Simulation summary

| Crystal | Functional | Remark | ΔE$_{seg}$ (reference: most stable solute site in bulk Ru, negative = segregation favored) [eV] |
|---|---|---|---|
| F diffusion along the Σ7 (21-30)[0001] symmetric tilt grain boundary in hcp Ru | r2SCAN | this method missed its lab check | -2.14 |